Computed values

gas-phase reaction InH2(NCO) → InH + HNCO / ωB97M-V//PBE0-D3(BJ) (remark: not checked against measurements) / enthalpy of activation at 298 K (one step) 207.7 kJ/mol / Gibbs free energy of activation at 298 K and 1 bar (one step) 206 kJ/mol / Gibbs free energy of activation at 500 K and 1 bar (one step) 205 kJ/mol / Gibbs free energy of activation at 700 K and 1 bar (one step) 204 kJ/mol